{"compound": "ordered YNi₄Ga₀.₅Al₀.₅", "space_group": "Cmmm", "system": "+1% equibiaxial strain in (010)", "method": "r²SCAN", "density of states within about 0.4 eV of the Fermi level [states/eV per atom]": 0.618}
{"compound": "Pd₂Si", "space_group": "P6₃/mmc", "system": "external pressure of 3 GPa", "experimental value": "Pd2Si (P-62m) at ambient pressure: band gap 0 eV (a metal, no gap)", "method": "GGA-PBEsol", "calculated band gap [eV]": 0.00}
{"compound": "WAg", "space_group": "Cmmm", "system": "external pressure of 5 GPa", "method": "rVV10", "density of states within about 0.2 eV of the Fermi level [states/eV per atom]": 0.690, "mean Fermi velocity [10⁵ m/s]": 5.696}
{"compound": "Cd₆S₃Se₂Te", "space_group": "P31m", "method": "LDA", "remark": "without LO-TO splitting", "highest zone-center phonon frequency [cm⁻¹]": 275}
{"compound": "InGa2AlSe6", "space_group": "R3", "system": "-1% uniaxial strain along [0001]", "method": "PET-MAD-S 1.6 (machine-learned potential)", "energy relative to the unstrained cell [meV/atom]": 0.702, "uniaxial stress, positive in tension [GPa]": -0.980}
{"compound": "ordered K₁.₅Li₁.₅P₀.₅As₀.₅", "space_group": "R3m", "system": "-0.8% equibiaxial strain in (0001)", "method": "PET-MAD-S 1.6 (machine-learned potential)", "energy relative to the unstrained cell [meV/atom]": 0.414, "mean in-plane stress, positive in tension [GPa]": -0.312}
{"compound": "GeSi3O8", "space_group": "C2", "method": "SevenNet-l3i5+D3(BJ) (machine-learned potential)", "volume [Å³ per atom]": 14.1}
{"compound": "ordered Sn₀.₅Si₀.₅C", "space_group": "P3m1", "system": "12% unlike-species pairs, P3m1 ordering", "method": "GGA-PBEsol", "remark": "doubtful: it includes the strain energy of another functional's geometry", "formation energy [eV per atom]": 0.56}